Computed values

compound  system  theory  remark  result
hydroxylated m-HfO2(-111) slab with 2.3 singly coordinated and 2.3 bridge-bonded OH groups per nm² of surface  surface O atom (bonded to 3 Hf, and to Ti of the adsorbate; 1.3 Å below the adsorbate-free surface's top heavy atom) beside the adsorbed product of the step O-H* + Ti(OiPr)4 → O-Ti(OiPr)3* + iPrOH, 0.76 nm⁻² coverage  PBEsol ΔSCF on r²SCAN+rVV10 geometries  its lab check passed, but had no case like this; the product may have lower forms  core-level O 1s binding energy (from the vacuum level of the adsorbate-free surface, calibrated to one measured line) 535.21 eV; core-level O 1s binding-energy shift (relative to the substrate's own line) -0.13 eV
hydroxylated α-Al2O3(0001) surface with 15.3 bridging OH groups per nm²  surface O atom (bonded to 4 Al; 2.2 Å below the surface's top heavy atom; one of 21 alike)  r²SCAN ΔSCF on r²SCAN+rVV10 geometries  -  core-level O 1s binding energy (from the vacuum level, calibrated to one measured line) 534.48 eV
hydroxylated α-cristobalite SiO2(101) (single silanols, 4.9 OH/nm²)  surface O atom (bonded to H and Si, and to Hf of the adsorbate; level with the adsorbate-free surface's top heavy atom) beside the adsorbed product of the step O-Hf(NEtMe)3* + tBuOH → O-Hf(NEtMe)2(OtBu)* + HNEtMe (earlier: Hf(NEtMe)4 binds at O-H and loses NEtMe as HNEtMe), 0.61 nm⁻² coverage  PBEsol ΔSCF on r²SCAN+rVV10 geometries  its lab check passed, but had no case like this; the product may have lower forms  core-level O 1s binding energy (from the vacuum level of the adsorbate-free surface, calibrated to one measured line) 538.67 eV; core-level O 1s binding-energy shift (relative to the substrate's own line) 0.73 eV
Si(100)-(2×1), with one Cl on each dimer atom  O atom (in Cl2MoO2; bonded to Mo, and to Si of the surface) of reacted MoO2Cl2 (turned into Cl3MoO2 (with Cl from the slab, on Si)), coverage 0.85 per nm²  r²SCAN ΔSCF on r²SCAN+rVV10 geometries  its lab check passed, but had no case like this; other products may be lower; less sure, as electrons probably drifted into a level that the hole pulls down  core-level O 1s binding energy (from the vacuum level of the adsorbate-free surface, calibrated to one measured line) 536.59 eV
bare Mo(110)  O atom (bonded to C, and to 2 Mo of the surface) of intact adsorbed hexafluoroacetylacetone (enol), coverage 0.89 per nm²  RPBE ΔSCF on r²SCAN+rVV10 geometries  its lab check passed, but had no case like this  core-level O 1s binding energy (from the Fermi level, calibrated to one measured line) 531.40 eV
bare Ir(111)  O atom (in Cl3MoO; bonded to Mo, and to Ir of the surface) of reacted MoOCl4 (split into Cl3MoO (on Ir) and Cl (on Ir)), coverage 0.98 per nm²  PBEsol ΔSCF on r²SCAN+rVV10 geometries  its lab check passed, but had no case like this; other products may be lower  core-level O 1s binding energy (from the Fermi level, calibrated to one measured line) 530.39 eV
Ru(0001) with one hcp-bound O atom per four top-layer Ru atoms (2×2 periodicity)  surface O atom (bonded to 3 Ru, and to Si of the adsorbate; 0.4 Å above the adsorbate-free surface's top heavy atom) beside reacted SiMe3Cl (split into C3H9Si (on O) and Cl (on Ru)), 0.99 nm⁻² coverage  r²SCAN ΔSCF on r²SCAN+rVV10 geometries  its lab check passed, but had no case like this; other products may be lower  core-level O 1s binding energy (from the Fermi level, calibrated to one measured line) 530.62 eV
TiN(111), with a full layer of O in the places of the next N, and H on one O in three  O atom (bonded to Mo, and to Ti of the surface; accepting an H bond from O) of intact adsorbed MoOCl4, coverage 1.08 per nm²  r²SCAN ΔSCF on r²SCAN+rVV10 geometries  its lab check passed, but had no case like this; an idealized termination; a bond of the surface opens  core-level O 1s binding energy (from the Fermi level, calibrated to one measured line) 530.15 eV
amorphous InGaZnO4 surface with OH at an areal density of 6.9 nm⁻²  surface O atom (bonded to Ga and In, and to Ti of the adsorbate; 0.4 Å below the adsorbate-free surface's top heavy atom) beside the adsorbed product of the step O-H* + Ti(NMe2)4 → O-Ti(NMe2)3* + HNMe2, 0.86 nm⁻² coverage  PBEsol ΔSCF on r²SCAN+rVV10 geometries  its lab check passed, but had no case like this; one small patch, and a learned potential made the glass; the surface is metastable, as it has a lower form; the product may have lower forms  core-level O 1s binding energy (from the vacuum level of the adsorbate-free surface, calibrated to one measured line) 534.94 eV; core-level O 1s binding-energy shift (relative to the substrate's own line) 0.30 eV
hydroxylated monoclinic ZrO2 (-111) facet with 4.5 μ-OH groups per nm²  surface O atom (bonded to 2 Zr, and to Zr of the adsorbate; 0.4 Å below the adsorbate-free surface's top heavy atom) beside the adsorbed product of the step (O)2Zr(C5H5)(NMe2)* + H2O → (O)2Zr(C5H5)(OH)* + HNMe2 (earlier: ZrCp(NMe2)3 binds at O-H and loses NMe2 as HNMe2, then the grafted group loses NMe2 as HNMe2 to another O-H), 0.75 nm⁻² coverage  PBEsol ΔSCF on r²SCAN+rVV10 geometries  its lab check passed, but had no case like this; the product may have lower forms  core-level O 1s binding energy (from the vacuum level of the adsorbate-free surface, calibrated to one measured line) 534.53 eV; core-level O 1s binding-energy shift (relative to the substrate's own line) -0.30 eV
β-Si3N4(0001) with 6.0 NH2 and 6.0 NH per nm²  O atom (in C2F3O2, which has no bond to the surface; bonded to C; accepting an H bond from N; one of 2 alike) of reacted CF3COOH (split into C2F3O2 (with no bond to the surface) and H (on N)), coverage 0.67 per nm²  PBEsol ΔSCF on r²SCAN+rVV10 geometries  its lab check passed, but had no case like this; other products may be lower  core-level O 1s binding energy (from the vacuum level of the adsorbate-free surface, calibrated to one measured line) 535.26 eV
clean NiAl(110) slab  O atom (in CO; bonded to C) of reacted W(CO)6 (split into C5O5W (on Al and Ni) and CO (on Ni)), 1.08 nm⁻² coverage  RPBE ΔSCF on r²SCAN+rVV10 geometries  its lab check passed, but had no case like this; other products may be lower  core-level O 1s binding energy (from the Fermi level, calibrated to one measured line) 532.27 eV
(0001)-oriented wurtzite-phase ZnO, surface-hydroxylated to 5.6 bridging OH groups/nm²  surface O atom (bonded to H and Zn, and to Ga of the adsorbate; donating an H bond to O; 0.4 Å above the adsorbate-free surface's top heavy atom) beside the adsorbed product of the step O-H* + GaMe3 → O-GaMe2* + CH4, 0.92 nm⁻² coverage  HSE06 ΔSCF on r²SCAN+rVV10 geometries  its lab check passed, but had no case like this; the slab has an unscreened polarization field; the slab's own field lowers the top's lines by roughly 0.2 eV against the substrate's; the product may have lower forms  core-level O 1s binding energy (from the vacuum level of the adsorbate-free surface, calibrated to one measured line) 534.39 eV; core-level O 1s binding-energy shift (relative to the substrate's own line) 1.27 eV